{"compound": "Ir(111) deposited on orthorhombic perovskite-structured CaTiO₃(100)", "method": "r²SCAN+rVV10", "remark": "this method failed a lab check: a work of adhesion's change between two substrates", "work of separation [J/m²]": 1.07, "work of adhesion (at most twice the metal's surface energy) [J/m²]": 1.07, "contact angle [degrees]": 129}
{"compound": "MgSc₂S₄(100)/RbLaO₂(10-14) stack", "method": "r²SCAN+rVV10", "work of separation [J/m²]": 1.03, "shortest distance across [Å]": 1.83, "interface dipole [eV]": 1.96}
{"compound": "Al(100)/Ti₂C(100) stack, coincidence cell 2", "method": "r²SCAN+rVV10", "work of separation [J/m²]": 2.79, "shortest distance across [Å]": 2.04, "contact potential [eV]": 0.368}
{"compound": "TaS₂(0001)/β-W(111) stack", "method": "r²SCAN+rVV10", "work of separation [J/m²]": 2.76, "shortest distance across [Å]": 2.33, "contact potential [eV]": 1.82}
{"compound": "Pnma CaTiO3(001) on Pm-3m SrTiO3(110), fit 2", "method": "r²SCAN+rVV10", "work of separation [J/m²]": 2.79, "shortest distance across [Å]": 1.95, "interface dipole [eV]": -0.278}
{"compound": "LiI(100)/AgInS₂(110) stack, coincidence cell 2", "method": "r²SCAN+rVV10", "work of separation [J/m²]": 0.396, "shortest distance across [Å]": 2.39, "interface dipole [eV]": -0.658}
{"compound": "MgWO₄(010)/Mg₄Ta₂O₉(0001) stack", "method": "r²SCAN+rVV10", "work of separation [J/m²]": 1.08, "shortest distance across [Å]": 2.01, "interface dipole [eV]": 0.758}
{"compound": "ZnWO₄(110)/La₂SiO₅(10-1) stack", "method": "r²SCAN+rVV10", "work of separation [J/m²]": 1.05, "shortest distance across [Å]": 1.87, "interface dipole [eV]": 1.71}